First-principles data

| formula | case | theory | remark | result |
|---|---|---|---|---|
| N-doped amorphous Ga-Zn-O (one N_O, Ga:Zn = 1:2) | in place of an O atom that had two Ga neighbors at 1.86 and 1.88 Å and one Zn neighbor at 1.96 Å | hybrid DFT (HSE06) | a learned potential made the glass; not checked against measurements, and a related check on crystals missed; one site in one model | reaction energy for filling the oxygen vacancy with ½N2 (charge state 0 → -1, Fermi level at the CBM, negative if favorable) -0.88 eV; reaction energy for filling the oxygen vacancy with ½N2 (charge state +2 → -1, Fermi level at the CBM, negative if favorable) -1.94 eV |
| Cl-doped amorphous In-Ga-O (one Cl_O, In:Ga = 3:1) | site-averaged | DD-PBE0 | a learned potential made the glass; not checked against measurements; the sites that gave a value needn't be typical | reaction energy for filling the oxygen vacancy with ½Cl2 (charge state 0 → +1, Fermi level at the CBM, negative if favorable) -1.52 eV |
| Cl-doped amorphous Ga-Zn-O (one Cl_O, Ga:Zn = 1:1) | site-averaged | HISS | a learned potential made the glass; not checked against measurements | reaction energy for filling the oxygen vacancy with ½Cl2 (charge state 0 → +1, Fermi level at the CBM, negative if favorable) -1.38 eV; reaction energy for filling the oxygen vacancy with ½Cl2 (charge state +2 → +1, Fermi level at the CBM, negative if favorable) -3.29 eV |
| Cl_O defect in amorphous InGaZnO4 | where the host O had one 1.83 Å bond to Ga and two bonds to Zn of 1.93 and 1.96 Å | HSE06 (relaxed in HSE06) | a learned potential made the glass; not checked against measurements; one site in one model; includes a lasting rearrangement of the glass | reaction energy for filling the oxygen vacancy with ½Cl2 (charge state 0 → +1, Fermi level at the CBM, negative if favorable) -3.16 eV; reaction energy for filling the oxygen vacancy with ½Cl2 (charge state +2 → +1, Fermi level at the CBM, negative if favorable) -2.65 eV |